DFT results

| crystal | symmetry | system | functional | result | measured |
|---|---|---|---|---|---|
| Cu2SrBaO4 | Amm2 | - | r2SCAN meta-GGA | electron effective mass for density of states calculations 11 m₀; N_c at 300 K 9e+20 per cm³; energy distance to the next-lowest conduction band with the same spin orientation 0.27 eV; hole effective mass m_h* 0.89 m₀; DOS effective mass m*_DOS (holes) 5.9 m₀; effective DOS N_v (T = 300 K) 3.6e+20 per cm³ | - |
| SnPbS2 | Pmc2_1 | - | r2SCAN+rVV10 | E above hull 0.0 meV atom⁻¹; cohesive energy 3.78 eV per atom; crystallographic density D_x 6.42 g/cc; ΔE_f with SOC -0.538 eV per atom | SnPbS2 (teallite, Pnma): density 6.36 g/cm³ |
| C7H16N2O4 | P21 | - | r2SCAN+rVV10 | electron effective mass for density of states calculations 4.4 m₀; N_c at 300 K 2.3e+20 per cm³; gap to the next-higher conduction band 0.10 eV; hole effective mass m_h* 14 m₀; DOS effective mass m*_DOS (holes) 9.5 m₀; effective DOS N_v (T = 300 K) 7.4e+20 per cm³ | - |
| ZrHfMg3 | P6_3mc | - | r2SCAN meta-GGA | average Bader volume per Mg atom 11.9 Å3; average Bader volume per Hf atom 36.6 Å3; average Bader volume per Zr atom 38.3 Å3 | - |
| PtMnO4 | I4_1md | - | HSE06 hybrid DFT | calculated min. direct gap 1.48 eV; calculated band gap in the presence of spin-orbit coupling 1.28 eV | - |
| Rh2Te3 | R-3c | - | r2SCAN meta-GGA | 4d orbital population per Rh atom (occupied states) 8.3; centroid of the occupied Rh 4d PDOS (E_F = 0) -2.95 eV; 5s orbital population per Te atom (occupied states) 1.8; centroid of the occupied Te 5s PDOS (E_F = 0) -12.02 eV; 5p orbital population per Te atom (occupied states) 4.1; centroid of the occupied Te 5p PDOS (E_F = 0) -3.80 eV | - |
| Ca3Mg2Zn2 | C2/m | - | r2SCAN meta-GGA | unscreened intraband plasma energy 4.66 eV; smallest eigenvalue of the unscreened plasma frequency tensor 4.30 eV; lowest plasmon energy 10.60 eV; plasmonic FOM (−Re ε/Im ε) at 633 nm 2.0; opaque-surface solar absorptance α_sol 22 %; light transmittance τ_v of a 10 nm layer 46 % | - |
| AlMoNb2 | P4/mmm | - | r2SCAN meta-GGA | shortest Nb–Mo distance 2.78 Å; shortest Nb–Al distance 2.82 Å | - |
| PuY3K3S8 | R-3m | - | r2SCAN+rVV10 | electric field gradient V_zz at K -1.74 ×10²¹ V/m²; EFG asymmetry parameter η at the K site 0.31; K quadrupolar coupling magnitude 2.54 MHz; max. NQR freq. (K) 1.29 MHz; electric field gradient V_zz at Y 2.39 ×10²¹ V/m²; EFG asymmetry parameter η at the Y site 0.17 | - |
| BiS (bismuth monosulfide) | Cm | - | r2SCAN+rVV10 | C46 -0.7 GPa | - |
| BiGeSbO6 | P-31c | - | r2SCAN meta-GGA | average Bader volume per Bi atom 17.9 Å3; average Bader volume per Ge atom 6.1 Å3; average Bader volume per Sb atom 9.0 Å3; average Bader volume per O atom 13.6 Å3 | - |
| Bi3Hf4S | Pmmn | - | r2SCAN+rVV10 | average Bader charge of Hf 1.07 e; average Bader charge of Bi -0.95 e; average Bader charge of S -1.44 e | - |
| AlAu4Cu3 | I4/mmm | - | r2SCAN meta-GGA | electric field gradient V_zz at Al 0.06 ×10²¹ V/m²; EFG asymmetry parameter η at the Al site 0.00; Al quadrupolar coupling magnitude 0.201 MHz; max. NQR freq. (Al) 0.060 MHz | - |
| Sb3Te | Cmcm | - | r2SCAN+rVV10 | density of states at the Fermi level 0.48 per eV per atom | - |
| CdPbCl4 | C2/m | - | r2SCAN+rVV10 | atomic volume 27.2 A^3/atom | - |
| IrMg2Ba | Cmcm | - | r2SCAN meta-GGA | atomic volume 26.1 A^3/atom | - |
| AlFeNb | Imma | - | r2SCAN meta-GGA | C44 119 GPa; C55 98.6 GPa; C66 96.9 GPa | - |
| USc3Rb3S8 | R-3m | - | HSE06 hybrid DFT | calculated min. direct gap 2.38 eV | - |
| Ga3Rh4Ni | R-3m | - | r2SCAN meta-GGA | volume-normalized absorption cross section of a small nanosphere in water (400–700 nm) 14 μm²/μm³; volume-normalized absorption cross section of a small nanosphere in water (700–1350 nm) 4.5 μm²/μm³ | - |
| Sn6PtBa2 | P-3m1 | - | r2SCAN meta-GGA | interband part of Im ε(ω) at a photon energy of 3 eV 15; interband part of Im ε(ω) at a photon energy of 5 eV 6.8 | - |
| Ni4SrSbAs2 | P4/mmm | 121Sb Mössbauer resonance | r2SCAN meta-GGA | Sb IS vs. InSb 1.96 mm/s; nuclear quadrupole coupling constant of antimony -1.05 mm/s; electric field gradient V_zz at Sb 2.39 ×10²¹ V/m²; EFG asymmetry parameter η at the Sb site 0.00 | - |
| Ti4AuC2Bi | P-6m2 | - | r2SCAN meta-GGA | wavelength of the dip in R(λ) 480 nm; reflectance at the dip minimum 42 % | - |
| Al3Fe4Si | P4/mmm | - | r2SCAN meta-GGA | spectral reflectance R(λ) at 450 nm 45 %; spectral reflectance R(λ) at 550 nm 47 %; spectral reflectance R(λ) at 633 nm 48 %; spectral reflectance R(λ) at 650 nm 48 % | - |
| RuMoNb | P4/nmm | - | r2SCAN meta-GGA | C11 406 GPa; C12 169 GPa; C13 160 GPa; C33 360 GPa; C44 70.1 GPa; C66 112 GPa | - |
| LaMnRuP2 | I-4m2 | - | r2SCAN meta-GGA | E_f -1.06 eV per atom | - |
| PuBiK2S4 | P2/m | - | r2SCAN+rVV10 | electron effective mass for density of states calculations 11 m₀; N_c at 300 K 8.8e+20 per cm³; energy distance to the next-lowest conduction band with the same spin orientation 0.04 eV; DOS effective mass m*_DOS (holes) 30 m₀; effective DOS N_v (T = 300 K) 4e+21 per cm³; valence-band separation E_v1 − E_v2 within the VBM spin channel 0.02 eV | - |
| Ca3V5O12 | C2/c | - | r2SCAN+U | C44 74.9 GPa; C55 54.5 GPa; C66 54.0 GPa; C15 4.2 GPa; C25 -1.3 GPa; C35 2.4 GPa | - |
| Mg6AgZn2 | P-3m1 | - | r2SCAN meta-GGA | ρλ along the worst axis 14.4 ×10⁻¹⁶ Ω m² | - |
| AlAg2Li | Fm-3m | - | r2SCAN meta-GGA | plasma energy 8.57 eV; root-mean-square Fermi velocity 13.0 ×10⁵ m/s; ρ_0 × λ 8.76 ×10⁻¹⁶ Ω m² | - |
| Sn2InPt9 | P4/mmm | - | r2SCAN meta-GGA | 5d orbital population per Pt atom (occupied states) 9.0; centroid of the occupied Pt 5d PDOS (E_F = 0) -3.30 eV; 5s orbital population per In atom (occupied states) 1.2; centroid of the occupied In 5s PDOS (E_F = 0) -6.27 eV; 5p orbital population per In atom (occupied states) 2.0; centroid of the occupied In 5p PDOS (E_F = 0) -4.80 eV | - |
| CoCl2·H2O | Pna2_1 | - | r2SCAN+U+rVV10 | mean combined spin moment of each Co atom and the polarization it induces 3 Bohr magnetons | - |
| Sn4Pd5Sr2 | Fmmm | - | r2SCAN meta-GGA | 4d orbital population per Pd atom (occupied states) 9.4; centroid of the occupied Pd 4d PDOS (E_F = 0) -3.21 eV; 5s orbital population per Sn atom (occupied states) 1.5; centroid of the occupied Sn 5s PDOS (E_F = 0) -7.76 eV; 5p orbital population per Sn atom (occupied states) 2.9; centroid of the occupied Sn 5p PDOS (E_F = 0) -3.06 eV | - |